Formula & Method & Remark & Reaction enthalpy at 298 K [kJ/mol] & Gibbs energy of reaction at 100 °C and 1 bar [kJ/mol] & Gibbs energy of reaction at 200 °C and 1 bar [kJ/mol] & Gibbs energy of reaction at 300 °C and 1 bar [kJ/mol] & Gibbs energy of reaction at 400 °C and 1 bar [kJ/mol] \\
\hline
gas-phase protolysis of SiI2(CH3)(N(CH3)2) by HI to SiI3N(CH3)2 + CH4 & ωB97M-V//ωB97X-D3(BJ) & - & -59.5 & -53.9 & -51.7 & -49.2 & -46.5 \\
gas-phase conversion of Rh(CH2CHCH2)3 to Rh(CH2CHCH2)2(PH2) via protonolysis by PH3 with release of CH3CHCH2 & ωB97M-V//ωB97X-D3(BJ) & this method missed its lab check on transition metals' reaction enthalpies & -12.3 & -28.0 & -32.1 & -36.0 & -39.9 \\